Calculated properties

crystal & symmetry & method & result \\
\hline
Zr₃C₂ & R3m & PET-OMat-S (machine-learned potential) & elastic constant C44 44.01 GPa; Poisson's ratio (Hill average) 0.277 \\
Pb₂SnS₂Se & P3m1 & MACE-MPA-0 (machine-learned potential) & elastic constant C44 26.08 GPa; Poisson's ratio (Hill average) 0.309; longitudinal speed of sound in a polycrystal 3.218 km/s; transverse speed of sound in a polycrystal 1.692 km/s; elastic Debye temperature 186.6 K \\
HgZnSeS & R3m & Stillinger-Weber (force field) & elastic constant C44 25.22 GPa; Poisson's ratio (Hill average) 0.334; longitudinal speed of sound in a polycrystal 3.943 km/s; transverse speed of sound in a polycrystal 1.967 km/s; elastic Debye temperature 228.5 K \\
HfTa₂C₃ & P-3m1 & MACE-MPA-0 (machine-learned potential) & elastic constant C44 246.6 GPa \\
AuCuSn₂ & P3m1 & PET-OMAD-S (machine-learned potential) & elastic constant C44 35.16 GPa; Poisson's ratio (Hill average) 0.350 \\
AgAuIn2O4 & P-6m2 & GGA-PBEsol & elastic constant C44 13.72 GPa \\
HfZrN₂ & I4₁/amd & PET-OMat-S (machine-learned potential) & elastic constant C44 103.2 GPa; Poisson's ratio (Hill average) 0.269; longitudinal speed of sound in a polycrystal 6.367 km/s; transverse speed of sound in a polycrystal 3.579 km/s; elastic Debye temperature 519.3 K \\
Ga₃B₂As₄Sb & R3m & GGA-PBE & elastic constant C44 39.37 GPa \\
PdNiAl₃ & P3m1 & PET-OMat-S (machine-learned potential) & elastic constant C44 72.90 GPa \\
CoNi₂ & P-3m1 & PET-OMat-S (machine-learned potential) & elastic constant C44 83.12 GPa; Poisson's ratio (Hill average) 0.284; longitudinal speed of sound in a polycrystal 5.992 km/s; transverse speed of sound in a polycrystal 3.291 km/s; elastic Debye temperature 494.4 K \\
WGeSi & I4mm & PET-MAD-S 1.6 (machine-learned potential) & elastic constant C44 152.2 GPa \\
CdSnS3 & R-3 & MACE-MPA-0 (machine-learned potential) & elastic constant C44 7.99 GPa; Poisson's ratio (Hill average) 0.389; longitudinal speed of sound in a polycrystal 4.141 km/s; transverse speed of sound in a polycrystal 1.766 km/s; elastic Debye temperature 209.9 K \\
FeCoSi4 & R-3m & SevenNet-l3i5 (machine-learned potential) & elastic constant C44 26.72 GPa; Poisson's ratio (Hill average) 0.450; longitudinal speed of sound in a polycrystal 6.384 km/s; transverse speed of sound in a polycrystal 1.924 km/s; elastic Debye temperature 278.4 K \\
TiNiSi4 & R-3m & SevenNet-l3i5 (machine-learned potential) & elastic constant C44 64.70 GPa; Poisson's ratio (Hill average) 0.361; longitudinal speed of sound in a polycrystal 6.318 km/s; transverse speed of sound in a polycrystal 2.946 km/s; elastic Debye temperature 400.1 K \\
NbCrAlC & P-6m2 & PET-OMat-S (machine-learned potential) & elastic constant C44 119.4 GPa; Poisson's ratio (Hill average) 0.230; longitudinal speed of sound in a polycrystal 7.088 km/s; transverse speed of sound in a polycrystal 4.199 km/s; elastic Debye temperature 586.9 K \\
GaAlO₃ & R32 & r²SCAN & elastic constant C44 113.0 GPa; Poisson's ratio (Hill average) 0.277; longitudinal speed of sound in a polycrystal 8.885 km/s; transverse speed of sound in a polycrystal 4.937 km/s; elastic Debye temperature 785.1 K \\